First-principles data

* Na10Pd5S9O (P1), middle pair: hybrid DFT (HSE06) calculated maximum bandgap in the neighbourhood of the Fermi energy 2.131 eV, calculated gap between the highest occupied and lowest unoccupied levels 2.131 eV, pairwise interaction energy ΔE_int (positive = repulsive) -0.073 eV
* tin monosulfide (P2_1/m, no. 11), Te replacing S (Te_S), 1 in 16: hybrid DFT (HSE06) calculated maximum bandgap in the neighbourhood of the Fermi energy 0.688 eV, calculated gap between the highest occupied and lowest unoccupied levels 0.688 eV [measured: undoped SnS (orthorhombic, Pnma): band gap 1.09 eV (300 K)]
* gasparite-(La) (lanthanum arsenate): hybrid DFT (HSE06) calculated maximum bandgap in the neighbourhood of the Fermi energy 6.410 eV, calculated gap between the highest occupied and lowest unoccupied levels 6.410 eV
* In6GaAs7 (Cm, no. 8): hybrid DFT (HSE06) calculated maximum bandgap in the neighbourhood of the Fermi energy 0.333 eV, calculated gap between the highest occupied and lowest unoccupied levels 0.333 eV
* BeZnSe2 (Pmc2_1, no. 26): DD-r2SCANH calculated maximum bandgap in the neighbourhood of the Fermi energy 3.942 eV, calculated gap between the highest occupied and lowest unoccupied levels 3.942 eV
* CdHg2Zn3Se6 (Pmm2), neutral Cd-on-Hg antisite (site 1 of 2), 24-atom cell: hybrid DFT (HSE06) calculated maximum bandgap in the neighbourhood of the Fermi energy 1.316 eV, calculated gap between the highest occupied and lowest unoccupied levels 1.316 eV
* HgZn2SSe2 (Cm, no. 8), neutral antisite Zn on the Hg sublattice (Zn_Hg), 36-atom cell: r2SCAN+D3(BJ) calculated maximum bandgap in the neighbourhood of the Fermi energy 1.042 eV, calculated gap between the highest occupied and lowest unoccupied levels 1.042 eV
* RbKAuP (Amm2, no. 38), Ge replacing P (Ge_P) (6-fold site), 1 in 8: hybrid DFT (HSE06) calculated maximum bandgap in the neighbourhood of the Fermi energy 0.876 eV, calculated gap between the highest occupied and lowest unoccupied levels 0.876 eV, total magnetization of the cell 1 μ_B, largest local spin magnetic moment μ_spin 0.237 μ_B
* alpha-germanium nitride: DFT (LDA) calculated maximum bandgap in the neighbourhood of the Fermi energy 2.284 eV, calculated gap between the highest occupied and lowest unoccupied levels 2.284 eV
* Au2ZnAt4 (P-42m, no. 111), Mg replacing Au (Mg_Au), 1 in 8: hybrid DFT (HSE06) calculated maximum bandgap in the neighbourhood of the Fermi energy 1.007 eV, calculated gap between the highest occupied and lowest unoccupied levels 0.000 eV
* corundum-type In2O3 (R-3c): DD-r2SCANH calculated maximum bandgap in the neighbourhood of the Fermi energy 3.689 eV, calculated gap between the highest occupied and lowest unoccupied levels 3.689 eV [measured: optical gap 3.7 eV (corundum (α))]
* BaSrNiMoO6 (F-43m): DFT-PBEsol calculated maximum bandgap in the neighbourhood of the Fermi energy 0.673 eV, calculated gap between the highest occupied and lowest unoccupied levels 0.673 eV